Computed values

Si-H bond cleavage in Si(SiH3)3-H (Si cluster model) by aqueous HF, microsolvated by 2 extra waters, 1 mol/L etchant, associative route; DLPNO-CCSD(T)/CBS//B3LYP-D4 plus ωB97M-V/SMD solvation (remark: this method missed its lab check); G(reactant complex) − G(separated reactants) at 25 °C 33.6 kJ/mol; Gibbs free energy of the intermediate (adduct) relative to the separated reactants at 25 °C 133.4 kJ/mol; G(TS2) − G(separated reactants) for Si–H cleavage with 2 H transfers at 25 °C 150.0 kJ/mol; Gibbs free energy of the product complex relative to the separated reactants at 25 °C -18.6 kJ/mol
the aqueous cleavage of the Ga-N bond of Ga(OH)2(H2O)-NH2 (a cluster model of GaN) by HF, 3 further explicit waters, etchant at 1 mol/L, a path on which the metal first binds the new group; ωB97M-V/C-PCM//B3LYP-D4 (remark: this method missed its lab check; includes the metal's uptake of water; the metal may hold too few waters); G(reactant complex) − G(separated reactants) at 25 °C -0.7 kJ/mol
Si–Si bond rupture in aqueous medium with OH⁻ as the etching species (silicon represented by the cluster Si(SiH3)(OH)2–SiH3), 1 extra explicit H2O, 1 M etchant, associative mechanism; ωB97M-V/SMD//B3LYP-D4 (remark: this method missed its lab check; with so few waters the separated reactants lie too high, so the etchant seems too reactive); G(reactant complex) − G(separated reactants) at 25 °C -28.7 kJ/mol; free energy of activation from the separated reactants to the first transition state at 25 °C (Si–O bond formation with 2 hydrogen transfers) 13.7 kJ/mol; Gibbs free energy at 25 °C of adduct intermediate Int1 referenced to the infinitely separated reactants -23.1 kJ/mol; free energy of the second transition state (Si–Si bond breaking) with respect to the isolated reactants at 25 °C -16.4 kJ/mol; ΔG of the second intermediate vs. separated reactants (bond broken, new group bound to the center, 25 °C) -51.6 kJ/mol; ΔG(TS3, H transfer) vs. separated reactants at 25 °C -40.1 kJ/mol
aqueous-phase Ge–O bond scission in the cluster model Ge(GeH3)2(OH)–OGeH3 of native GeOx, etchant OH⁻, microsolvated by 3 extra waters, 1 mol/L etchant, associative route; PBE0-D3(BJ)/SMD//B3LYP-D4 (remark: this method missed its lab check); G(reactant complex) − G(separated reactants) at 25 °C 10.3 kJ/mol; ΔG‡(TS1) vs. separated reactants (Ge–O formation + H transfer, 25 °C) 42.3 kJ/mol; Gibbs free energy of the intermediate (adduct) relative to the separated reactants at 25 °C 31.7 kJ/mol; ΔG_TS2 relative to the free reactants (Ge-O breaking, T = 25 °C) 35.7 kJ/mol; Gibbs free energy of the product complex relative to the separated reactants at 25 °C 10.4 kJ/mol
the aqueous cleavage of the Si-N bond of Si(CH3)3-NHSiH3 (a cluster model of SiCN) by H2F3⁻, 3 further explicit waters, etchant at 1 mol/L, direct path with no adduct; LC-ωPBE-D3(BJ)/SMD//B3LYP-D4 (remark: this method missed its lab check); G(reactant complex) − G(separated reactants) at 25 °C 17.1 kJ/mol; ΔG‡ relative to separated reactants (Si-F forming, Si-N breaking, H transfer, 25 °C) 54.7 kJ/mol; Gibbs free energy of the product complex relative to the separated reactants at 25 °C -1.7 kJ/mol
Ga–N bond cleavage in Ga(OH)2(H2O)-NH2 (a cluster model of GaN) by H3PO4 in aqueous solution, 3 additional explicit water molecules, 1 M etchant, pathway in which the metal first binds the incoming group; r2SCAN-D4/SMD//B3LYP-D4 (remark: this method missed its lab check; includes the metal's uptake of water; the metal may hold too few waters); G(reactant complex) − G(separated reactants) at 25 °C -16.1 kJ/mol; Gibbs free energy of the first transition state (Ga-O bond formation) relative to the separated reactants at 25 °C 0.9 kJ/mol
F⁻-induced Ge–Si bond scission in the SiGe model cluster Ge(OH)F2-SiH3 in water, microsolvated by 3 extra waters, 1 mol/L etchant, associative route; ωB97M-V/C-PCM//B3LYP-D4 (remark: this method missed its lab check); G(reactant complex) − G(separated reactants) at 25 °C 2.7 kJ/mol; Gibbs free energy of the intermediate (adduct) relative to the separated reactants at 25 °C -14.2 kJ/mol; Gibbs energy of the second transition state relative to the separated reactants (Ge-O forms, Ge-Si breaks and H transfer, 25 °C) 135.8 kJ/mol; Gibbs free energy of the product complex relative to the separated reactants at 25 °C -40.1 kJ/mol
H3O⁺-mediated Si–N hydrolysis in the SiN_x cluster model SiF3-NHSiH3 in aqueous acid, microsolvated by 6 extra waters, 1 mol/L etchant, associative route; ωB97M-V/SMD//B3LYP-D4 (remark: this method missed its lab check); G(reactant complex) − G(separated reactants) at 25 °C 32.0 kJ/mol; Gibbs free energy of the first transition state (Si-O bond formation) relative to the separated reactants at 25 °C 35.5 kJ/mol; Gibbs free energy at 25 °C of adduct intermediate Int1 referenced to the infinitely separated reactants 21.5 kJ/mol; Gibbs energy ΔG of transition state 2 (transfer of hydrogen) relative to the infinitely separated reactants at 25 °C 25.5 kJ/mol; Gibbs free energy change from the separated reactants to the second intermediate, an adduct, at 25 °C 19.9 kJ/mol; ΔG(TS3, H transfer) vs. separated reactants at 25 °C 21.9 kJ/mol
F⁻-induced Ge–O bond scission in the GeO2 model cluster Ge(OH)3-OGe(OH)3 in water, no added explicit waters, c(etchant) = 1 mol dm⁻³, via an associative pathway; PBE0-D3(BJ)/SMD//B3LYP-D4 (remark: this method missed its lab check; with so few waters the separated reactants lie too high, so the etchant seems too reactive); G(reactant complex) − G(separated reactants) at 25 °C -64.2 kJ/mol; Gibbs free energy of the first transition state (Ge-F bond formation) relative to the separated reactants at 25 °C -54.2 kJ/mol; Gibbs free energy of the intermediate (adduct) relative to the separated reactants at 25 °C -74.7 kJ/mol; Gibbs free energy of the product complex relative to the separated reactants at 25 °C -33.0 kJ/mol
Al–As bond cleavage in AlCl2(H2O)-AsH2 (a cluster model of AlAs) by HF in aqueous solution, microsolvated by 3 additional H2O, c(etchant) = 1 mol/L, direct path without an adduct; r2SCAN-D4/SMD//B3LYP-D4 (remark: this method missed its lab check; includes the metal's uptake of water; the metal may hold too few waters); G(reactant complex) − G(separated reactants) at 25 °C -6.0 kJ/mol; TS1 Gibbs energy minus the sum of the isolated reactant Gibbs energies (H transfer, T = 25 °C) 10.3 kJ/mol; Gibbs free energy of the intermediate (bond intact, no new ligand other than water on the metal) relative to the separated reactants at 25 °C -65.5 kJ/mol; Gibbs energy of the second transition state relative to the separated reactants (Al-F forms, Al-As breaks and 2 H transfers, 25 °C) 0.9 kJ/mol; Gibbs free energy of the product complex relative to the separated reactants at 25 °C -114.4 kJ/mol
aqueous oxidation of the Si-H bond in SiH3-H by H2O2 with HF, 1 mol dm⁻³ preassociated etchant, 3 further water molecules treated explicitly, oxidation in one elementary step; PBE0-D3(BJ)/SMD//B3LYP-D4 (remark: this method missed its lab check); G(reactant complex) − G(separated reactants) at 25 °C 23.9 kJ/mol; ΔG‡ vs separated reactants (Si–O and H–O formation, Si–H and O–O cleavage, transfer of 4 H, 25 °C) 125.6 kJ/mol; Gibbs free energy of the product complex relative to the separated reactants at 25 °C -401.6 kJ/mol
NH3-promoted aqueous hydrolysis of SiH3-H at the Si-H bond, microsolvated by 3 extra waters, 1 mol/L etchant, associative route; r2SCAN-D4/SMD//B3LYP-D4 (remark: this method missed its lab check); G(reactant complex) − G(separated reactants) at 25 °C 25.8 kJ/mol; ΔG‡(TS1) vs. separated reactants (Si–O formation + H transfer, 25 °C) 65.0 kJ/mol; Gibbs free energy at 25 °C of adduct intermediate Int1 referenced to the infinitely separated reactants 61.2 kJ/mol; ΔG of the second intermediate vs. separated reactants (bond broken, new group bound to the center, 25 °C) 64.0 kJ/mol; Gibbs free energy of the product complex relative to the separated reactants at 25 °C -46.4 kJ/mol
Ge–O bond cleavage in Ge(OH)3-OSiH3 (a cluster model of SiGe oxide) by HF in aqueous solution, no added explicit waters, c(etchant) = 1 mol dm⁻³, via an associative pathway; DLPNO-CCSD(T)/CBS//B3LYP-D4 plus ωB97M-V/SMD solvation (remark: this method missed its lab check); G(reactant complex) − G(separated reactants) at 25 °C 9.0 kJ/mol; ΔG‡(TS1) vs. separated reactants (Ge–F formation + H transfer, 25 °C) 84.3 kJ/mol; Gibbs free energy at 25 °C of adduct intermediate Int1 referenced to the infinitely separated reactants 1.3 kJ/mol; Gibbs energy ΔG of transition state 2 (transfer of hydrogen) relative to the infinitely separated reactants at 25 °C 89.0 kJ/mol; Gibbs free energy change from the separated reactants to the second intermediate, an adduct, at 25 °C 18.5 kJ/mol; Gibbs free energy of TS3 (Ge-O bond cleavage) relative to the separated reactants at 25 °C 15.7 kJ/mol
aqueous oxidation of the Si-H bond of Si(CH3)3-H (a cluster model of hydrogen-rich SiC or SiCO) by peracetic acid, one-step oxidation, [etchant] = 1 M, 3 extra explicit H2O; r2SCAN-D4/SMD//B3LYP-D4 (remark: this method missed its lab check); G(reactant complex) − G(separated reactants) at 25 °C 21.8 kJ/mol; ΔG‡ vs separated reactants (Si–O and H–O formation, Si–H and O–O cleavage, transfer of 2 H, 25 °C) 66.8 kJ/mol; Gibbs free energy of the product complex relative to the separated reactants at 25 °C -418.1 kJ/mol
Ge-O bond breaking by OH⁻(aq) in GeO2 modeled as a Ge(OH)3-OGe(OH)3 cluster, microsolvated by 6 extra waters, 1 mol/L etchant, associative route; ωB97M-V/C-PCM//B3LYP-D4 (remark: this method missed its lab check); G(reactant complex) − G(separated reactants) at 25 °C -23.6 kJ/mol; ΔG‡(TS1) vs. separated reactants (Ge–O formation + H transfer, 25 °C) -20.4 kJ/mol; Gibbs free energy of the intermediate (adduct) relative to the separated reactants at 25 °C -38.9 kJ/mol; ΔG_TS2 relative to the free reactants (Ge-O breaking, T = 25 °C) -17.3 kJ/mol; Gibbs free energy of the product complex relative to the separated reactants at 25 °C -24.8 kJ/mol
acid hydrolysis of the Ge–Si bond in the SiGe cluster model Ge(SiH3)2(OH)-SiH3 by aqueous H3O⁺, microsolvated by 3 additional H2O, c(etchant) = 1 mol/L, direct path without an adduct; r2SCAN-D4/SMD//B3LYP-D4 (remark: this method missed its lab check; probably too high, as the hydronium must stay beside the bond); G(reactant complex) − G(separated reactants) at 25 °C 20.1 kJ/mol; ΔG‡ relative to separated reactants (Ge-O forming, Ge-Si breaking, H transfer, 25 °C) 174.4 kJ/mol; Gibbs free energy of the product complex relative to the separated reactants at 25 °C 16.1 kJ/mol
HF2⁻-induced cleavage of the Sn-O bond in the Sn(CH3)(OH)2-OSn(OH)2CH3 cluster model of a tin-oxo resist, in aqueous solution, 3 additional explicit water molecules, 1 M etchant, pathway in which the metal first binds the incoming group; PBE0-D3(BJ)/SMD//B3LYP-D4 (remark: this method missed its lab check; includes the metal's uptake of water; the metal may hold too few waters; forms with a further bridge, which can be much lower, were left out); G(reactant complex) − G(separated reactants) at 25 °C 9.1 kJ/mol; G(first intermediate) − G(separated reactants) at 25 °C (intermediate with the bond intact and a new non-water group on the metal) -30.5 kJ/mol; ΔG(separated reactants → transition state 2) for forming the Sn–F bond at 25 °C -4.7 kJ/mol; Gibbs free energy of TS3 (Sn-O bond cleavage) relative to the separated reactants at 25 °C -18.6 kJ/mol
the aqueous cleavage of the Si-H bond of Si(GeH3)3-H (a cluster model of SiGe) by water (helped by H3PO4), 3 further explicit waters, etchant at 1 mol/L, direct path with no adduct; r2SCAN-D4/SMD//B3LYP-D4 (remark: this method missed its lab check); G(reactant complex) − G(separated reactants) at 25 °C 31.4 kJ/mol; ΔG(separated reactants → TS) at 25 °C for Si–H rupture accompanied by Si–O formation and 4 H transfers 132.2 kJ/mol; Gibbs free energy of the product complex relative to the separated reactants at 25 °C -10.6 kJ/mol
H3PO4-assisted hydrolysis of the Si-O bond in the Si(OH)3-OSi(CH3)3 cluster model of a silylated oxide or low-k film, in aqueous solution, microsolvated by 3 extra waters, 1 mol/L etchant, associative route; PBE0-D3(BJ)/SMD//B3LYP-D4 (remark: this method missed its lab check); G(reactant complex) − G(separated reactants) at 25 °C 13.2 kJ/mol; ΔG‡(TS1) vs. separated reactants (Si–O formation + H transfer, 25 °C) 75.2 kJ/mol; Gibbs free energy at 25 °C of adduct intermediate Int1 referenced to the infinitely separated reactants 66.4 kJ/mol; G_rel of the 2nd TS (2 H transfers, T = 25 °C, zero at isolated reactants) 79.4 kJ/mol; Gibbs free energy change from the separated reactants to the second intermediate, an adduct, at 25 °C 79.3 kJ/mol; Gibbs free energy of the product complex relative to the separated reactants at 25 °C 27.0 kJ/mol
GeF3-NH2 + OH⁻ reaction in water (Ge–N cleavage, cluster model of an oxidized Ge nitride surface), microsolvated by 3 extra waters, 1 mol/L etchant, associative route; ωB97M-V/C-PCM//B3LYP-D4 (remark: this method missed its lab check); G(reactant complex) − G(separated reactants) at 25 °C 23.7 kJ/mol; ΔG‡(TS1) vs. separated reactants (Ge–O formation + H transfer, 25 °C) 33.5 kJ/mol; Gibbs free energy at 25 °C of adduct intermediate Int1 referenced to the infinitely separated reactants -106.3 kJ/mol; Gibbs free energy change from the separated reactants to the second intermediate, an adduct, at 25 °C -83.1 kJ/mol; ΔG(TS3, 2 H transfers) vs. separated reactants at 25 °C -73.5 kJ/mol; free energy of adduct intermediate IM3 with respect to the isolated reactants at 25 °C -145.4 kJ/mol
aqueous cleavage of the Si-O bond of SiH(SiH3)2-OH (a cluster model of silicon) by water (helped by H3PO4), microsolvated by 3 extra waters, 1 mol/L etchant, associative route; ωB97M-V/SMD//B3LYP-D4 (remark: this method missed its lab check); G(reactant complex) − G(separated reactants) at 25 °C 13.0 kJ/mol; ΔG‡(TS1) vs. separated reactants (Si–O formation + H transfer, 25 °C) 60.6 kJ/mol; Gibbs free energy of the intermediate (adduct) relative to the separated reactants at 25 °C 60.4 kJ/mol; Gibbs free energy of the product complex relative to the separated reactants at 25 °C 20.9 kJ/mol
aqueous reaction of OH⁻ and N(CH3)4⁺ with Si(NHSiH3)2(NH2)-NH2 (a model cluster for Si3N4) that breaks the Si–N bond, associative reaction path, 1 M etchant as a preformed complex, 3 added explicit waters; LC-ωPBE-D3(BJ)/SMD//B3LYP-D4 (remark: this method missed its lab check); G(reactant complex) − G(separated reactants) at 25 °C 19.8 kJ/mol; Gibbs free energy of the first transition state (Si-O bond formation) relative to the separated reactants at 25 °C 51.6 kJ/mol; Gibbs free energy at 25 °C of adduct intermediate Int1 referenced to the infinitely separated reactants 26.6 kJ/mol; Gibbs free energy change from the separated reactants to the second intermediate, an adduct, at 25 °C 11.6 kJ/mol; Gibbs free energy of TS3 (Si-N bond cleavage) relative to the separated reactants at 25 °C 19.7 kJ/mol; Gibbs free energy of the product complex relative to the separated reactants at 25 °C -49.4 kJ/mol
wet-chemical scission of the indium silicate model compound In(OH)2(H2O)–OSi(OH)3 at its In–O linkage by HF combined with H3O⁺ in aqueous medium, explicit solvation by 3 extra waters, 1 molar etchant in preassociated form, bond from metal to entering group formed first; PBE0-D3(BJ)/SMD//B3LYP-D4 (remark: this method missed its lab check; includes the metal's uptake of water; the metal may hold too few waters; forms with a further bridge, which can be much lower, were left out); G(reactant complex) − G(separated reactants) at 25 °C -86.1 kJ/mol; Gibbs free energy of the first transition state (In-F bond formation) relative to the separated reactants at 25 °C -56.9 kJ/mol; G(first intermediate) − G(separated reactants) at 25 °C (intermediate with the bond intact and a new non-water group on the metal) -93.7 kJ/mol; G_rel of the 2nd TS (2 H transfers, T = 25 °C, zero at isolated reactants) -74.3 kJ/mol; relative free energy of the bond-intact second intermediate bearing a new non-aqua ligand on the metal (25 °C, sum of isolated reactants set to zero) -74.9 kJ/mol; Gibbs free energy of TS3 (In-O bond cleavage) relative to the separated reactants at 25 °C -46.5 kJ/mol
SiH2(SiH3)-H + H2O (aqueous Si–H cleavage, NH3-assisted, Si cluster model), microsolvated by 3 extra waters, 1 mol/L etchant, associative route; ωB97M-V/C-PCM//B3LYP-D4 (remark: this method missed its lab check); G(reactant complex) − G(separated reactants) at 25 °C 36.2 kJ/mol; ΔG‡(TS1) vs. separated reactants (Si–O formation + H transfer, 25 °C) 77.6 kJ/mol; Gibbs free energy of the intermediate (adduct) relative to the separated reactants at 25 °C 72.6 kJ/mol; Gibbs energy of the second transition state relative to the separated reactants (Si-N forms, Si-H breaks and H transfer, 25 °C) 92.8 kJ/mol; Gibbs free energy of the product complex relative to the separated reactants at 25 °C -25.5 kJ/mol